SrNbO₃ (No. 167), neutral strontium vacancy (V(Sr)), calculated in a cell of 40 atoms by optB88-vdW (remark: doubtful) => N(E) within ~0.4 eV of EF 0.245 states/eV per atom
CrRhPt14 (P4/mmm), Zn substituting for Pt (site 5 of 5), 1 in 28 by r²SCAN => N(E) within ~0.4 eV of EF 1.169 states/eV per atom, spin polarization P close to the Fermi level 16.44 %, total spin moment ms of the cell 2.848 μ_B, largest atomic spin magnetic moment 3.114 μ_B
LaY₃Zn₃Ga (No. 160) by r²SCAN => N(E) within ~0.4 eV of EF 0.765 states/eV per atom, Voigt–Reuss–Hill shear modulus 33.27 GPa, VRH-averaged elastic modulus E 84.37 GPa, mixing enthalpy with respect to R3̄m La₄Zn₃Ga and R3̄m Y₄Zn₃Ga 22.71 meV per atom, νH 0.268, polycrystalline longitudinal sound velocity 4.223 km/s
Heusler DyPd₂Sn by r²SCAN => N(E) within ~0.4 eV of EF 1.417 states/eV per atom, spin polarization P close to the Fermi level -67.14 %, largest atomic spin magnetic moment 4.835 μ_B; vs measured: ordered moment = 6.7 μB (L2_1 (Heusler), for Dy)
Sn₄Ge₃Si₅ (No. 25), neutral germanium antisite on the tin site (Ge(Sn)) (site 2 of 4), calculated in a cell of 24 atoms by r²SCAN => N(E) within ~0.4 eV of EF 0.064 states/eV per atom
ScNi₂P₂ (No. 164), zirconium substituting for scandium (Zr(Sc)), 1 out of 6 by PBEsol => N(E) within ~0.4 eV of EF 0.686 states/eV per atom
ScZn₂ (No. 189), neutral scandium vacancy (V(Sc)), calculated in a cell of 27 atoms by r²SCAN+D3(BJ) => N(E) within ~0.4 eV of EF 0.564 states/eV per atom
Ti₂NAs (No. 160) by PBEsol => N(E) within ~0.4 eV of EF 0.307 states/eV per atom
MoSi₇C₈ (No. 156) by rMS-RPBEl => N(E) within ~0.4 eV of EF 0.117 states/eV per atom
Ti₆CSb (No. 148), arsenic substituting for antimony (As(Sb)), 1 out of 4 by PBEsol => N(E) within ~0.4 eV of EF 0.861 states/eV per atom
Y₈Si₃Te₃Se (No. 166), neutral yttrium vacancy (V(Y)) (6-fold site), calculated in a cell of 30 atoms by r²SCAN+D3(BJ)-ATM => N(E) within ~0.4 eV of EF 0.407 states/eV per atom
Mg₁₄ZrAl (No. 38), lead substituting for magnesium (Pb(Mg)) (site 5 of 7), 1 out of 28 by r²SCAN => N(E) within ~0.4 eV of EF 0.450 states/eV per atom